First-principles data

MnCoNi (P3m1, #156) by DFT-LDA → net magnetic moment 1.1 μB/atom
H₁₂CuSnN₂O₆ (P1̄, #2), ε_biax = +3% in the (100) plane by PBEsol+D3(BJ) → net magnetic moment 0.0 μB/atom
PbVO₃ (P4mm, #99), ferromagnetic by optB86b-vdW → net magnetic moment 0.2 μB/atom
NiAu (R3̄m, #166), ε_biax = -3% in the (0001) plane by optB88-vdW → net magnetic moment 0.2 μB/atom
Ta3FeS6 (P6322), spins ferromagnetic by PW91 → net magnetic moment 0.1 μB/atom
BaCaMn₂O₆ (P4/mmm, #123) by WC (remark: not the ground state) → net magnetic moment 0.6 μB/atom
Sc₂AlRuO₆ (R3, #146) by DFT (PBEsol) → net magnetic moment 0.1 μB/atom
LaVO₃ (lanthanum vanadium trioxide) (Pnma, #62), ε_biax = +0.5% in the (001) plane by DFT (PBEsol) → net magnetic moment 0.4 μB/atom
GdSn₃ (P4/mmm, #123) by DFT (PBEsol) → net magnetic moment 0.0 μB/atom
Co₂AgAl (P6̄m2, #187) by DFT (PBE) (remark: doubtful) → net magnetic moment 0.5 μB/atom
Ti₂CrN₃ (C2/m, #12) by PW91 → net magnetic moment 0.2 μB/atom
Cs₂Sb₂Ni₂O₇ (P3̄m1, #164) by PBE+U → net magnetic moment 0.0 μB/atom
NdGa₃ (Pm3̄m, #221) by DFT (PBEsol) → net magnetic moment 0.0 μB/atom
Pt₃Fe (Pm3̄m, #221), cell parameters taken from Ni₃Fe by MS2 → net magnetic moment 0.9 μB/atom; vs measured: unstrained Pt3Fe (disordered, Fm-3m): saturation moment per atom 1 μB (disordered by plastic deformation, 24.9 at.% Fe)
MgNiO₂ (R3̄m, #166), ε_biax = -2.4% in the (0001) plane by PW91 → net magnetic moment 0.0 μB/atom
RbVMnO₆ (Imma, #74), ε_biax = +2.25% in the (100) plane by DFT-LDA → net magnetic moment 0.1 μB/atom
Sn2RuTaO6 (Pmm2) by AM05 → net magnetic moment 0.1 μB/atom
Ni₂CoInBi (P3m1, #156) by DFT (PBEsol) → net magnetic moment 0.4 μB/atom
LuMn2Si2 (I4/mmm) by DFT (PBEsol) → net magnetic moment 0.7 μB/atom
CrFeCuIn (P4mm) by DFT (PBEsol) (remark: not the ground state) → net magnetic moment 1.3 μB/atom
RhCo (R3̄m, #166), ε_biax = +2.4% in the (112̄0) plane by LAK → net magnetic moment 1.6 μB/atom
Fe₃SnGe (R3m, #160), ε_biax = -2.25% in the (0001) plane by optB86b-vdW → net magnetic moment 1.1 μB/atom
ThFe₂ (Fd3̄m, #227), ferromagnetic by DFT (PBEsol) → net magnetic moment 1.0 μB/atom
orthorhombic perovskite lanthanum orthochromite, cell parameters taken from YCrO₃ by r2SCAN meta-GGA → net magnetic moment 0.6 μB/atom